First-principles data

LAK on r2SCAN geometries predicts that an O atom (neighbours Zn at 1.85 Å (which has 3 O), Ga at 1.92 Å (4 O), Zn at 2.14 Å (4 O), In at 2.41 Å (6 O); 1.92 Å from the defect) at an O vacancy (charge +2; the missing O was bonded to 1 Ga and 2 Zn; nearest metals Zn at 2.0 Å, Zn at 2.0 Å, Ga at 2.6 Å, Ga at 2.9 Å and In at 3.7 Å) in amorphous InGaZnO4 (remark: such values missed their lab check; a learned potential made the glass; includes a lasting rearrangement of the glass) has an electric quadrupole coupling constant C_Q of the O-17 nucleus of -3.63 MHz and an electric-field-gradient (EFG) asymmetry η of 0.69.